First-principles data

amorphous InGaZnO4 of low density (5.24 g/cm³), O atom (neighbours Ga at 1.83 Å (which has 2 O), Zn at 1.87 Å (3 O), Zn at 1.98 Å (4 O); 2.76 Å from the defect) at an O vacancy holding one H (charge 0; as H on metal; the missing O was bonded to 2 Ga and 1 Zn; nearest metals Ga at 2.1 Å, Ga at 2.5 Å, Zn at 2.7 Å, Ga at 3.4 Å and In at 3.4 Å); r²SCAN (remark: a learned potential made the glass; this form is never the stable one in HSE06); s contribution to the local spin moment in the PAW sphere: 0.008 electrons; p-projected spin density integrated over the atomic PAW sphere: 0.087 electrons